First-principles data

formula	symmetry	case	theory	remark	result
MnIr3Pd	Imm2	on the lattice of MnCo3Pd	DFT (PBEsol)	-	⟨d_NN⟩ 2.464 Å; average distance from the Ir site to its 12 nearest neighbors 2.517 Å
BaMgCu5P2	P4/mmm	on the lattice of BaMgNi5P2	DFT (PBEsol)	-	⟨d_NN⟩ 2.434 Å; mean distance between the Cu site and its first-shell neighbors 2.508 Å
Sc2Ir3PdSi4	P-4m2	on the lattice of La2Ir3PdSi4	DFT (PBEsol)	-	⟨d_NN⟩ 2.554 Å; average distance from the Sc site to its 16 nearest neighbors 3.226 Å
orthorhombic germanium monoselenide	-	+3% biaxial strain in the (001) plane, other dimensions held	r2SCAN+rVV10	-	⟨d_NN⟩ 2.553 Å; shortest Se–neighbor distance in the first coordination shell 2.553 Å; maximum first-shell bond length around selenium 2.595 Å
TaSe2	Fmm2	+2% biaxial strain in the (010) plane, other dimensions held	r2SCAN+D3(BJ)	-	⟨d_NN⟩ 2.606 Å; shortest Se–neighbor distance in the first coordination shell 2.606 Å; maximum first-shell bond length around selenium 2.611 Å
LaCuGe	P63/mmc	on the lattice of YbCuGe	DFT (PBEsol)	-	⟨d_NN⟩ 2.634 Å; average distance from the La site to its 14 nearest neighbors 3.031 Å
Al8P5As3	Amm2	on the lattice of Al8P5Sb3	hybrid DFT (HSE06)	-	⟨d_NN⟩ 2.469 Å; average distance from the As site to its 4 nearest neighbors 2.517 Å
SrPdSb2O6	R3	-	DFT (r2SCAN)	doubtful: two programs disagree under PBEsol	⟨d_NN⟩ 2.060 Å; c-axis length 14.44 Å; average distance from the Sb site to its 6 nearest neighbors 2.393 Å
γ′-Ni3Al	Pm-3m	+1.6% uniaxial strain along [111], other dimensions held	DFT (PBEsol)	-	⟨d_NN⟩ 2.488 Å; shortest Ni–neighbor distance in the first coordination shell 2.488 Å; maximum first-shell bond length around nickel 2.515 Å
LaIn2	P6/mmm	on the lattice of GdIn2	DFT (PBEsol)	-	⟨d_NN⟩ 3.022 Å; average distance from the La site to its 14 nearest neighbors 3.371 Å
Ti2Co2Cu2PbAl	P-4m2	on the lattice of Ti2Co2Cu2GaAl	DFT (r2SCAN)	-	⟨d_NN⟩ 2.498 Å; average distance from the Pb site to its 8 nearest neighbors 2.631 Å
FePtPd3Ir3	Pmm2	on the lattice of FePtPd3Ni3	DFT (r2SCAN)	-	⟨d_NN⟩ 2.605 Å; average distance from the Ir site to its 12 nearest neighbors 2.648 Å
Cr3W3Ge2	R32	on the lattice of V3Cr3Ge2	DFT (r2SCAN)	-	⟨d_NN⟩ 2.369 Å; average distance from the W site to its 14 nearest neighbors 2.695 Å
Sb2AsTe	R-3m	on the lattice of Bi2AsTe	DFT (r2SCAN)	-	⟨d_NN⟩ 3.064 Å; average distance from the Sb site to its 6 nearest neighbors 3.120 Å
C16H8Br8GaS4Se8	C2/c	+1% uniaxial strain along [001], other dimensions held	r2SCAN+D3(BJ)	-	⟨d_NN⟩ 1.566 Å; shortest C–neighbor distance in the first coordination shell 1.089 Å; maximum first-shell bond length around carbon 1.358 Å
BaScCoO6	P312	on the lattice of BaScIrO6	DFT (r2SCAN)	-	⟨d_NN⟩ 1.966 Å; average distance from the Co site to its 6 nearest neighbors 1.835 Å